We ran HSE06 on the (110) surface of Sr2CdSb2 [Cmc21] (9.1 Å film) and found that its mean distance to the nearest neighbour is 2.984 Å, its distance between the film's outermost nuclei is 8.589 Å and its shortest distance between two atoms is 2.787 Å. We ran PBEsol on a (010) surface slab of Fe2CoPt3 (~11 Å thick ({110} of the parent tetragonal lattice), outermost Fe replaced by Ru) and found that its mean distance to the nearest neighbour is 2.583 Å, its height between the outermost atoms is 9.416 Å and its distance from a replaced site to the nearest atom of the rest of the film is 2.560 Å. When the (11-20) surface plane of trigonal IrCo3Ni2 [P3m1, #156] (7.7 Å thick) is calculated with PBEsol, the mean distance to the nearest neighbour is 2.384 Å, the distance between the film's outermost nuclei is 6.567 Å and the shortest distance between two atoms is 2.332 Å. We ran r²SCAN on the (100) surface plane of tetragonal YNi4Sn6 [I-42m, #121] (10.1 Å thick) and found that its mean distance to the nearest neighbour is 2.552 Å, its distance between the film's outermost nuclei is 9.130 Å and its shortest distance between two atoms is 2.394 Å. We ran r²SCAN on the (100) surface of RbCuCl3 [I4/mmm] (13.6 Å film) and found that its mean distance to the nearest neighbour is 2.451 Å, its distance between the film's outermost nuclei is 13.42 Å and its shortest distance between two atoms is 2.156 Å. We ran r²SCAN on the (110) surface of CrFeSi [F-43m] (13.1 Å film) and found that its mean distance to the nearest neighbour is 2.259 Å, its distance between the film's outermost nuclei is 11.18 Å and its shortest distance between two atoms is 2.191 Å. We ran PBEsol on the (110) surface plane of cubic MgYAuAg [F-43m, #216] (7.3 Å thick) and found that its mean distance to the nearest neighbour is 2.872 Å, its distance between the film's outermost nuclei is 4.963 Å and its shortest distance between two atoms is 2.806 Å. We ran PBEsol on a (11-20) film of Rh2CoAl (about 8 Å thick, with Ni for the outermost Al) and found that its mean distance to the nearest neighbour is 2.405 Å, its height between the outermost atoms is 6.665 Å and its distance from a replaced site to the nearest atom of the rest of the film is 2.337 Å. When the (010) surface plane of orthorhombic HfPdSb [Pnma, #62] (6.5 Å thick) is calculated with r²SCAN, the mean distance to the nearest neighbour is 2.691 Å, the distance between the film's outermost nuclei is 5.384 Å and the shortest distance between two atoms is 2.563 Å. We ran r²SCAN on the (100) surface of Ba2SrGe6 [Immm] (7.0 Å film) and found that its mean distance to the nearest neighbour is 2.694 Å, its distance between the film's outermost nuclei is 4.899 Å and its shortest distance between two atoms is 2.396 Å. We ran PBEsol on the (001) surface of Pt2Ni [I4/mmm] (16.5 Å film) and found that its mean distance to the nearest neighbour is 2.577 Å, its distance between the film's outermost nuclei is 14.43 Å and its shortest distance between two atoms is 2.558 Å. When the (110) surface plane of tetragonal Pt5Pd [P4/mmm, #123] (7.8 Å thick) is calculated with r²SCAN, the mean distance to the nearest neighbour is 2.722 Å, the distance between the film's outermost nuclei is 6.016 Å and the shortest distance between two atoms is 2.689 Å. We ran r²SCAN on the (110) surface plane of tetragonal InAu2Sb [P4/mmm, #123] (5.6 Å thick) and found that its mean distance to the nearest neighbour is 2.787 Å, its distance between the film's outermost nuclei is 2.926 Å and its shortest distance between two atoms is 2.739 Å. We ran r²SCAN on the (10-10) surface of LaRhSn [P-62m] (19.3 Å film) and found that its mean distance to the nearest neighbour is 2.867 Å, its distance between the film's outermost nuclei is 18.07 Å and its shortest distance between two atoms is 2.678 Å. When the (100) surface plane of orthorhombic InAl2NP2 [Imm2, #44] (9.4 Å thick) is calculated with HSE06, the mean distance to the nearest neighbour is 2.060 Å, the distance between the film's outermost nuclei is 8.090 Å and the shortest distance between two atoms is 1.777 Å. When a (100) surface slab of ZrCo2P2 (thickness ≈ 7 Å, indices referred to the ordered cell, Mn substituted for the outermost Co) is calculated with PBEsol, the mean distance to the nearest neighbour is 2.285 Å, the height between the outermost atoms is 5.741 Å and the distance from a replaced site to the nearest atom of the rest of the film is 2.196 Å. When the (11-20) surface plane of trigonal dititanium carbide [P-3m1, #164] (9.1 Å thick) is calculated with r²SCAN, the mean distance to the nearest neighbour is 2.053 Å, the distance between the film's outermost nuclei is 7.476 Å and the shortest distance between two atoms is 1.972 Å. When the (110) surface plane of tetragonal ZrCd [P4/nmm, #129] (6.5 Å thick) is calculated with r²SCAN, the mean distance to the nearest neighbour is 3.060 Å, the distance between the film's outermost nuclei is 4.333 Å and the shortest distance between two atoms is 3.046 Å. We ran r²SCAN on the (100) surface plane of tetragonal LaCoBN [P4/nmm, #129] (12.9 Å thick) and found that its mean distance to the nearest neighbour is 1.878 Å, its distance between the film's outermost nuclei is 11.12 Å and its shortest distance between two atoms is 1.396 Å. When the (100) surface plane of orthorhombic uranic oxide [P212121, #19] (5.2 Å thick) is calculated with HSE06, the mean distance to the nearest neighbour is 1.870 Å, the distance between the film's outermost nuclei is 5.604 Å and the shortest distance between two atoms is 1.745 Å. When a (010) film of Sr5Si4 (about 7 Å thick, with La for the outermost Sr) is calculated with PBEsol, the mean distance to the nearest neighbour is 2.804 Å, the height between the outermost atoms is 4.723 Å and the distance from a replaced site to the nearest atom of the rest of the film is 2.972 Å. We ran r²SCAN on the (101) surface plane of tetragonal Nb4BSi [P4/mcc, #124] (7.6 Å thick) and found that its mean distance to the nearest neighbour is 2.353 Å, its distance between the film's outermost nuclei is 6.130 Å and its shortest distance between two atoms is 1.928 Å. We ran r²SCAN on the (110) surface of La2RhPdGe4 [Amm2] (4.6 Å film) and found that its mean distance to the nearest neighbour is 2.579 Å, its distance between the film's outermost nuclei is 3.045 Å and its shortest distance between two atoms is 2.374 Å. We ran r²SCAN on the (11-20) surface plane of trigonal ZrTi2Pt3Si3 [P3m1, #156] (6.3 Å thick) and found that its mean distance to the nearest neighbour is 2.481 Å, its distance between the film's outermost nuclei is 4.551 Å and its shortest distance between two atoms is 2.399 Å. When the (100) surface plane of tetragonal SrPtCuAs2 [P4/nmm, #129] (6.5 Å thick) is calculated with r²SCAN, the mean distance to the nearest neighbour is 2.598 Å, the distance between the film's outermost nuclei is 4.967 Å and the shortest distance between two atoms is 2.410 Å. When the (110) surface plane of tetragonal Fe3PtNi2 [P4/mmm, #123] (5.5 Å thick) is calculated with r²SCAN, the mean distance to the nearest neighbour is 2.472 Å, the distance between the film's outermost nuclei is 4.002 Å and the shortest distance between two atoms is 2.360 Å. We ran HSE06 on the (101) surface of Cu2ZnCl4 [I-42m] (14.2 Å film) and found that its mean distance to the nearest neighbour is 2.285 Å, its distance between the film's outermost nuclei is 13.45 Å and its shortest distance between two atoms is 2.231 Å. When the (100) surface plane of tetragonal YNiZnSi2 [I-4m2, #119] (7.8 Å thick) is calculated with r²SCAN, the mean distance to the nearest neighbour is 2.467 Å, the distance between the film's outermost nuclei is 6.514 Å and the shortest distance between two atoms is 2.308 Å. When the (001) surface plane of orthorhombic Ca2BN2F [Pnma, #62] (14.9 Å thick) is calculated with r²SCAN, the mean distance to the nearest neighbour is 1.795 Å, the distance between the film's outermost nuclei is 16.18 Å and the shortest distance between two atoms is 1.323 Å. When the (010) surface plane of orthorhombic Y2Ni2Ga [Immm, #71] (13.2 Å thick) is calculated with r²SCAN, the mean distance to the nearest neighbour is 2.570 Å, the distance between the film's outermost nuclei is 12.42 Å and the shortest distance between two atoms is 2.216 Å. When the (100) surface plane of monoclinic CsCdInP2 [C2/m, #12] (20.5 Å thick) is calculated with HSE06, the mean distance to the nearest neighbour is 2.776 Å, the distance between the film's outermost nuclei is 18.10 Å and the shortest distance between two atoms is 2.534 Å. We ran r2SCAN+D3(BJ) on a sheet of HfBiTe [R-3m] (2 layers) and found that its mean distance to the nearest neighbour is 2.907 Å, its height between the outermost atoms is 11.26 Å and its mean spacing of the layers is 7.391 Å.